MEAM (force field) run on Fe7Co6Ni in P2/m, No. 10, +1% equibiaxial strain in (001) finished: strain energy Es = 1.539 meV atom⁻¹, mean in-plane stress σ∥ (positive = tensile) = 2.147 GPa
rigid-ion Morse (force field) run on Cu2ZnSnO4 in P-3m1, -2.4% biaxial strain in the (0001) plane finished: strain energy Es = 11.40 meV atom⁻¹, mean in-plane stress σ∥ (positive = tensile) = -6.061 GPa
GFN1-xTB (tight binding) run on ordered InP0.25As0.75 in Cmm2, No. 35, +3.6% equibiaxial strain in (100) finished: strain energy Es = 18.50 meV atom⁻¹, mean in-plane stress σ∥ (positive = tensile) = 3.033 GPa
r²SCAN+D3(BJ) run on TiSi2O6 in C2, No. 5, (001) in-plane biaxial strain of +1.5%, no out-of-plane cell relaxation finished: strain energy Es = 1.283 meV atom⁻¹, mean in-plane stress σ∥ (positive = tensile) = 0.966 GPa
MACE-MPA-0 (machine-learned potential) run on PtPdGeSi in Pmc21, No. 26, -0.8% uniaxial deformation along [001] finished: strain energy Es = 0.456 meV atom⁻¹, uniaxial stress (tension positive) = -1.168 GPa
r2SCAN run on ordered Mg0.5Hg0.5Se in P3m1, No. 156, -2.25% uniaxial deformation along [1-100] finished: strain energy Es = 1.860 meV atom⁻¹, uniaxial stress (tension positive) = -0.920 GPa
GFN1-xTB (tight binding) run on NbW2MoSe8 in Pmm2, +2% uniaxial strain along [001], other dimensions held finished: strain energy Es = 3.269 meV atom⁻¹, uniaxial stress (tension positive) = 2.708 GPa
CHGNet 0.3.0+D3(BJ) (machine-learned potential) run on WMo2S6, sheet, +1.6% biaxial strain in its plane finished: strain energy Es = 7.050 meV atom⁻¹, mean normal membrane stress (tension positive) = 2.246 N/m
LDA run on Cd5ZnS3Se3 in P3m1, No. 156, -1% equibiaxial strain in (0001) finished: strain energy Es = 1.633 meV atom⁻¹, mean in-plane stress σ∥ (positive = tensile) = -0.973 GPa
PBE run on ordered TiSi0.5Ge0.5 in Pmmm, No. 47, -0.75% equibiaxial strain in (001) (remark: doubtful) finished: strain energy Es = 1.378 meV atom⁻¹
PBEsol run on Ta3Nb3AsP5 in Cm, No. 8, -3.6% uniaxial deformation along [001] finished: strain energy Es = 16.26 meV atom⁻¹, uniaxial stress (tension positive) = -9.186 GPa
PBE run on WSSe, freestanding sheet, biaxially strained in plane by -1.5% finished: strain energy Es = 7.223 meV atom⁻¹, mean normal membrane stress (tension positive) = -2.552 N/m
revTPSS run on ordered Cd0.5Hg0.5Se0.5Te0.5 in Pmm2, No. 25, shear strain of +3.6% between the [001] and [010] directions finished: strain energy Es = 2.252 meV atom⁻¹, σ_shear = 0.625 GPa
MACE-MPA-0 (machine-learned potential) run on Cu2SiO4 in I41/amd, No. 141, +0.75% uniaxial deformation along [001] (remark: doubtful: it relaxed to a cell whose proportions differ from the given one's by over 8%) finished: strain energy Es = 0.056 meV atom⁻¹, uniaxial stress (tension positive) = 0.207 GPa
PET-OMat-S (machine-learned potential) run on cubic perovskite CsCdF3 in Pm-3m, +2% biaxial strain in the (111) plane finished: strain energy Es = 3.704 meV atom⁻¹, mean in-plane stress σ∥ (positive = tensile) = 1.543 GPa
PBE run on quartz (silicon dioxide) in P3221, No. 154, +2% equibiaxial strain in (0001) finished: strain energy Es = 2.631 meV atom⁻¹, mean in-plane stress σ∥ (positive = tensile) = 1.566 GPa